Calculated properties

Calculations on Cu3PuSe3 in R-3 with r²SCAN yield a volume of 20.4 Å³ per atom.
With r²SCAN, we obtain for La2Mg4CoCu in Amm2 a volume of 23.0 Å³ per atom.
Calculations on LiO10Pa4 in I4/m with r²SCAN yield a volume of 12.9 Å³ per atom.
Calculations on Al2AuPd in P4/mmm with r²SCAN yield a volume of 15.1 Å³ per atom.